Computed values

- (11-21) YAgCd surface in P-62m, No. 189, alternative termination: PBEsol surface energy 1.1 J/m2
- In$_{2}$TaMoS$_{4}$ in P-6m2, No. 187: r2SCAN, from the optical spectrum ω$_{p}$,intra 4.05 eV
- Ta$_{2}$MoB$_{2}$ in P4/mbm, No. 127: PBEsol thermal pressure coefficient at 300 K (PBEsol) 4.20 MPa/K, absolute value of the average CLTE at 300 K, calculated with PBEsol 4.8 ppm/°C
- La$_{2}$Ge$_{2}$Br in I4$_{1}$/amd, No. 141: r2SCAN+rVV10 density ρ 5.83 g/cm3, cohesive energy E$_{c}$ 4.89 eV atom⁻¹, density of states at the Fermi level 0.341 per eV per atom
- TlReO4 in Pnma: r2SCAN, of the electrons alone, at long wavelengths refractive index n 1.821, refractive index anisotropy (Δn) 0.031
- La$_{2}$CSe in R-3m, No. 166: r2SCAN ΔH$_{f}$ -1.2 eV atom⁻¹
- ordered Zr$_{0.5}$Ti$_{0.5}$Te$_{2}$ in P2/m, No. 10: isotropic Eliashberg theory in PBEsol superconducting transition temperature from isotropic Eliashberg theory 0.1 K
- Ba$_{2}$ScO$_{3}$F in I4mm, No. 107: r2SCAN, for one domain at 0 K unsigned longitudinal piezoelectric modulus d in the c direction 11.2 pC/N